DFT results

Li<sub>2</sub>CuPdF<sub>6</sub> (space group P1, no. 1) was studied in DFT (r2SCAN), where its hole effective mass at 13° from the normal to the ac plane equals 4.3 m_0, its hole mass 17° off the c-axis equals 12 m_0 and its hole effective mass at 11° from the a axis equals 15 m_0.